Computed values

PBEsol (partly with r2SCAN force constants) + T-matrix and Boltzmann transport predicts that $\mathrm{Li_{Zn}}$ in ZnInGaO$_4$ (indium gallium zinc oxide) (R3m) (ordered structure, charge state -1, phonon-carrier scattering neglected, defect concentration 1×10²⁰ cm⁻³, directionally averaged) (remark: the same calculation in r2SCAN missed its lab check on dopants that give free carriers; the defect's scattering is probably a little low; the real, disordered material conducts heat much less well) has a κ$_{lat}$ at 300 K with the defect modeled as a pure force-constant perturbation of 21.3 W/m·K.
a mean-field microkinetic model on optB88-vdW//rev-vdW-DF2 (worse than guessing on published processes) gives thermal ALD of Mo on Mo(110) from MoO2Br2, then Zn(C2H5)2 (doses: 10 Pa for 2 s then 100 Pa for 10 s, with 5 s purges) (remark: this model missed its lab check; saturation is unsure, as dense layers rebuild the surface; no growth of Mo, with solid C favoured; that may be false, as this functional puts deposition too far uphill) a net Mo loading per cycle at T = 100 °C of 0.00 atoms/nm², a net Mo loading per cycle at T = 200 °C of 0.00 atoms/nm², a net Mo loading per cycle at T = 300 °C of 0.00 atoms/nm² and a net Mo loading per cycle at T = 400 °C of 0.00 atoms/nm².
transition-state theory on optB88-vdW//r2SCAN+rVV10 predicts that tetrakis(dimethylamido)hafnium adsorbed on a full inhibitor layer of pyridine (bound by pyridine → pyridine*; 2.5 per nm²) on Ru (0001), bare (1.57 nm² of surface per supercell) (remark: not checked against measurements; with estimated vibrations) has an Arrhenius desorption activation energy of the intact molecule at 250 °C of 0.94 eV, a log10 of the molecular desorption rate constant in s⁻¹ at 150 °C of 7.9, a log10 of the molecular desorption rate constant in s⁻¹ at 250 °C of 10.0 and a log10 of the molecular desorption rate constant in s⁻¹ at 350 °C of 11.5.
HISS gives oxygen interstitial defect in amorphous In-Ga-Zn oxide of metal composition In:Ga:Zn = 1:2:1 (at a site where it rests at charge 0 as a peroxide ion, with O bonded to Ga at 1.91 Å, Ga at 2.11 Å, and O bonded to Ga at 1.95 Å, Zn at 2.03 Å, Fermi level at the conduction band minimum, against ½O2) (remark: a learned potential made the glass; not checked against measurements, and a related check on crystals missed; one site in one model; includes a lasting rearrangement of the glass) a formation energy of the defect in the -2 charge state of -1.95 eV.
RPBE//r2SCAN+rVV10 predicts that the reaction O-Hf(C5H5)(NMe2)2* + H2O → O-Hf(NMe2)2(OH)* + CpH (co-reactant's ligand exchange; following O-H* + HfCp(NMe2)3 → O-Hf(C5H5)(NMe2)2* + HNMe2; the grafted Hf is bonded to one O of the surface) on SiO$_2$(101) surface (α-cristobalite) bearing 4.9 OH/nm² as single silanols (slab model with a 1.63 nm² lateral cell) (remark: not checked against measurements) has an E$_{ads}$ of the unreacted molecule (negative = bound) of -0.34 eV, a reaction energy with both reactants and products at infinite separation of -0.39 eV, a reaction energy at the most stable site found, from separated reactants to separated products of -0.45 eV, an energy of the adsorbed products relative to the separated reactants, before desorption of -0.23 eV and a product desorption energy of -0.16 eV.
r2SCAN meta-GGA gives an In atom (bonded to 6 O at 2.08 to 2.56 Å) in amorphous indium-zinc oxide (2:1 In:Zn) (melt-quench model no. 1, without defects) (remark: such values missed their lab check, which had only other elements; a learned potential made the glass; the sign means little, as η is near 1) a ¹¹⁵In quadrupolar coupling constant C_Q of 212 MHz and an asymmetry parameter of the nuclear quadrupole interaction of 0.96.
one-shot HSE06 on r2SCAN+rVV10 orbitals and geometries gives a free-standing (101) slab of tetragonal (P42/nmc) ZrO$_2$ with 2 cation layers (bare slab, lateral cell dimensions optimized, areas based on the original cut, indices in the 3.6 × 3.6 × 5.2 Å basis) (remark: not checked against measurements; the film left that phase as it relaxed, and what it became depends on the search) a surface excess energy per unit area relative to the parent crystal, averaged over both sides of 0.745 J/m2 and an energy with respect to the bulk monoclinic (P21/c) phase of 625.0 meV per cation.
ωB97X-D3(BJ) predicts that gaseous AuCl(CO)⁻ (doublet, anion of: carbonylchlorogold) has a d(Au–Cl) of 2.351 Å, a d(Au–C) of 2.007 Å and an angle between the Au–C and Au–Cl bonds of 175 degrees.
r2SCAN on r2SCAN+rVV10 geometries gives a free-standing (110) slab of tetragonal (P42/nmc) HfO$_2$ with 6 cation layers (top and bottom surfaces each with 2 NH$_3$ added per 26 Å², Miller indices of the 3.6 × 3.6 × 5.2 Å cell) (remark: not checked against measurements) a parent-crystal ΔE vs. bulk monoclinic (P21/c) of 147.5 meV per cation.
r2SCAN+rVV10 predicts that a 6-atom Ta cluster on bare MgO(100) (lowest heaped or upright form) has a minimum Ta–Ta distance within the cluster of 2.29 Å, a shortest bond length to surface O of 2.11 Å, a total Bader charge of the cluster of -0.09 e, a sum of the Hirshfeld spin moments of the cluster atoms of 1.6 μB and an E$_{adh}$ (vs. isolated cluster at its as-adsorbed geometry, positive if bound) of 5.41 eV.
B3LYP-D4/C-PCM gives the transition state in the aqueous cleavage of the W-O bond of WO2(OH)-OWO2OH (a cluster model of WO3) by OH⁻ (no further explicit waters, etchant at 1 mol/L, hydrolysis; at this point: W-O breaks) a tungsten–oxygen separation along the bond to the leaving group of 2.927 Å and a modulus of the imaginary frequency ω$_i$ of 63 cm-1.
harmonic transition-state theory on r2SCAN+rVV10//rev-vdW-DF2 predicts that SiHN(C(CH$_3$)(NCH$_3$))(CH$_3$)* → Me-amd* + SiH* on the Ni/Si-terminated NiSi(111) surface (Me-amd: N,N'-dimethylacetamidinate) (remark: the same calculation in rev-vdW-DF2 missed its lab check on barriers; the surface itself rearranges; the saddle has no imaginary mode on a rigid slab) has a log10 k$_{fwd}$ (s⁻¹) at 200 °C of 11.3, a log10 k$_{fwd}$ (s⁻¹) at 300 °C of 11.8 and a log10 k$_{fwd}$ (s⁻¹) at 400 °C of 12.1.
LC-ωPBE-D3(BJ)/SMD//B3LYP-D4 predicts that Si–O bond cleavage in Si(OSiH$_3$)$_2$F-OSiH$_3$ (a cluster model of SiO$_2$) by H$_2$SO$_4$ in aqueous solution (microsolvated by 3 additional H2O, c(preassociated etchant) = 1 mol/L, associative path) (remark: this method missed its lab check) has a Gibbs free energy of association of the separated reactants into the reactant complex at 25 °C of 32.7 kJ mol⁻¹, a first transition-state free energy referenced to the reactants at infinite separation (silicon–oxygen bond formation, 25 °C) of 67.5 kJ mol⁻¹, a relative free energy ΔG of the adduct IM1 at 25 °C (separated reactants taken as zero) of 60.7 kJ mol⁻¹, a relative Gibbs energy of the adduct INT2 (25 °C, separated reactants as zero) of 74.5 kJ mol⁻¹ and a Gibbs energy ΔG of the post-reactive complex relative to the reactants at infinite separation (25 °C) of 44.1 kJ mol⁻¹.
PBE0-D3(BJ) predicts that gaseous PbH4 has a permanent dipole moment of 0.01 D, an energy of the highest occupied molecular orbital of -8.91 eV, a calculated HOMO-LUMO energy gap of 8.10 eV, a ZPVE of 64.3 kJ mol⁻¹, an absolute entropy at 298 K (standard state) of 238 J/(mol K) and a harmonic wavenumber of the strongest infrared band of 1884 cm-1.
PBEsol on r2SCAN+rVV10 geometries gives Ca-doped SrTiO$_3$ perovskite (4 Ca replacing Sr per 8 f.u.) (single SQS, (001) film under +1% biaxial strain, space group Pm, pseudocubic axes a ≤ b) (remark: not checked against measurements; for one orientation of the dopants) an average Born effective charge of Sr along the a axis of 2.66 e, a mean strontium dynamical effective charge along the b axis of 2.57 e, a mean Born effective charge Z*$_{cc}$ of Sr of 2.47 e, an average Born effective charge of Ca along the a axis of 2.47 e, a mean calcium dynamical effective charge along the b axis of 2.56 e and a mean Born effective charge Z*$_{cc}$ of Ca of 2.57 e.
HSE06-D3(BJ) gives the band of the antisymmetric C-H stretch of CH3 bonded to Si (4 modes per cell) at the reacting site after the step N-H* + SiMe3Cl → N-SiMe2Cl* + CH4 on NH$_2$/NH-terminated β-Si$_3$N$_4$(0001) (6.0 NH$_2$ nm⁻², 6.0 NH nm⁻²) (computational cell 1.5 nm² in area) (remark: not checked against measurements; the product may have lower forms) an IR intensity per cell with the field normal to the surface of 5.6 km/mol.
CCSD(T)//ωB97X-D3(BJ) gives the gas-phase ion-pair formation e⁻ + SiClBrI2 → SiClI2⁺ + Br⁻ + e⁻ (remark: not checked against measurements) a thermodynamic threshold (T = 0 K) of 7.76 eV.
ωB97M-V/C-PCM//B3LYP-D4 with no outer waters predicts that the aqueous equilibrium [Pb(NH3)2(H2O)2]²⁺ + NH3 ⇌ [Pb(NH3)3(H2O)2]²⁺ (remark: the same calculation in ωB97M-V/SMD missed its lab check) has a lg K for complex formation at 25 °C of 4.5.
r2SCAN+rVV10 on rescaled rev-vdW-DF2 geometries predicts that F_Ta defect at a depth of 3.7 Å in N-terminated ε-TaN(10-11) (F shifts off the site during geometry optimization) (remark: the same calculation in rev-vdW-DF2 missed its lab check on pure metals; metastable, as a structure with a displaced host atom lies lower) has a reaction energy for substituting F for Ta, consuming HF(g) and yielding ½ H$_2$(g) and Ta(s) of 3.63 eV.
r2SCAN meta-GGA predicts that interstitial argon diffusion in HfZrO$_4$ (HZO) (Pc) (an ordered alloy, path: the lowest for long-range travel along one line, charge 0) (remark: depends on the cell's size; a rival form or path lies close; not checked against measurements) has a lowest eigenvalue of the saddle-point elastic dipole tensor relative to the orientation-averaged ground state (positive for lattice expansion) of -14.3 eV, a ΔP$_2$ (ΔP$_1$ ≤ ΔP$_2$ ≤ ΔP$_3$), principal values of the saddle-point elastic dipole minus the orientation-averaged ground-state dipole, positive = expansive of 4.3 eV and a max. principal value of the migration dipole tensor, transition state minus orientational average of the ground state (> 0 for expansion) of 9.6 eV.
r2SCAN+rVV10 gives a superlattice of alternating (110) layers of rock-salt MgO and CaO (3 and 1 cation planes in turn, stress-free, space group Pmmm) (remark: not checked against measurements) a calculated E$_g$ of 4.94 eV.
ωB97M(2)//PBE0-D3(BJ) gives the gas-phase reaction MoOCl3 + SiH4 → Mo(O)HCl2 + SiH3Cl (remark: not checked against measurements) a ΔH‡ (298 K), one step, relative to separated reactants of 53.1 kJ mol⁻¹.
r2SCAN meta-GGA gives an O atom (bonded to 4 In; 3.31 Å from the defect) at interstitial H (charge -1; as a hydroxyl; nearest metals Zn at 2.5 Å, Zn at 2.6 Å, Zn at 2.7 Å, In at 2.8 Å and Zn at 3.0 Å) in amorphous indium-zinc oxide (1:1 In:Zn) (remark: such values missed their lab check; a learned potential made the glass; it may ionize in a larger cell; metals trap two of the electrons, and in HSE06 such forms are almost never as stable as charge +1; includes a lasting rearrangement of the glass) a C_Q(¹⁷O) of 2.25 MHz and an asymmetry parameter of the nuclear quadrupole interaction of 0.44.
optB88-vdW//rev-vdW-DF2 gives the reaction Al(C2H5)3* → Al(C2H5)2* + C2H5* on Al/Ni-terminated NiAl(110) precovered with 4.3 CO per nm² (slab area 0.94 × 10⁻¹⁴ cm² per cell) (remark: the same calculation in rev-vdW-DF2 missed its lab check on clean surfaces' barriers) an E$_{TS}$ relative to the gas-phase reactant of -1.11 eV and a ΔE$_{TS}$ relative to the clean surface (gas-phase reference for both) of -0.13 eV.
r2SCAN-D4//ωB97X-D3(BJ) gives H atom elimination from PH$_2$(CF$_3$) upon gas-phase electron capture to leave the PH(CF$_3$)⁻ anion (remark: not checked against measurements) a thermodynamic threshold (T = 0 K) of 1.42 eV.
RPBE-D3//r2SCAN+rVV10 predicts that NH3 adsorbed on amorphous Al2O3 with 7.2 F per nm² (coverage 0.90 per nm², intact) (remark: not checked against measurements; one small patch, and a learned potential made the glass; the surface is metastable, as it has a lower form; a bond of the surface opens) has an energy of adsorption, negative when adsorption is favorable of -1.65 eV.
rev-vdW-DF2 gives a layer of Si adatoms on the Si-terminated (110) surface of Mo$_5$Si$_3$ (slab area 1.01 × 10⁻¹⁴ cm² per cell) (remark: not checked against measurements; lies above a mixture of thinner and denser layers in rev-vdW-DF2) a ΔE$_f$ per adsorbate at 9.9 nm^-2 vs. SiH$_4$(g) and H$_2$(g), mean of -0.24 eV.
transition-state theory on optB88-vdW//r2SCAN+rVV10 predicts that (dimethylamino)trimethylsilane adsorbed on 4H-SiC(0001), with one H on each top Si atom (0.98 nm² cell) (remark: not checked against measurements; on the hexagonally stacked one of this polytype's two terraces) has a log10 of the molecular desorption rate constant in s⁻¹ at 150 °C of 10.9, a log10 of the molecular desorption rate constant in s⁻¹ at 250 °C of 12.0 and a log10 of the molecular desorption rate constant in s⁻¹ at 350 °C of 12.7.
r2SCAN on r2SCAN+rVV10 geometries predicts that an I atom (bonded to Ti of the surface; one of 2 alike) of reacted SiH2I2 (split into SiH2 (on Si and Ti) and 2 × I (on Ti)) on TiSi$_2$(001) (Strukturbericht C54, clean surface) (at a coverage of 0.64/nm²) (remark: the thin slab distorts; the surface is metastable, as it has a lower form; other products may be lower) has a Bader effective charge of iodine in the ground state of -0.54 e, a QTAIM charge of I in the presence of the core hole, including the hole's charge of 0.01 e and a gain in QTAIM electron population of the adsorbate due to the core hole (exaggerates the charge transfer) of 0.56.
r2SCAN+rVV10 predicts that monoclinic (P21/c) HfO$_2$:Ce, 6.25% cation substitution, dopants in successive adjacent cation planes perpendicular to the polar phase's c direction (unstrained Hf$_{30}$Ce$_2$O$_{64}$ supercell) (remark: not checked against measurements) has an isotropic aggregate bulk modulus, (K$_V$ + K$_R$)/2 of 177 GPa and a shear modulus (Voigt–Reuss–Hill average) of 98 GPa.
r2SCAN on HSE06 geometries gives the $\mathrm{Al_{Si}}$–$\mathrm{Cr_{i}}$ center in diamond cubic silicon (charge 0, spin 5/2, about C3v symmetry, nucleus: Si with 4 Si at 2.32 to 2.41 Å and 1 Cr at 2.50 Å, 2.5 Å from the atom with the most spin, mean of 3 alike) a net unpaired spin inside the atomic Voronoi polyhedron of 0.097 electrons.
HSE06 hybrid DFT gives $\mathrm{Cu_{In}}$ in bixbyite indium oxide (Ia-3) (charge -1, spin 1/2, on the In site with 6 O at a mean 2.19 Å, about C2 symmetry, nucleus: In with 6 O at 2.13 to 2.27 Å, 3.41 Å from the atom with the most spin, mean of 2 alike) (remark: the isotropic part lacks core polarization) an A(¹¹⁵In) principal value (smallest in magnitude) of -9.82 MHz, an indium-115 hyperfine tensor eigenvalue with the second-largest absolute value of -10.4 MHz and a largest-magnitude principal value of the ¹¹⁵In hyperfine tensor of -10.8 MHz.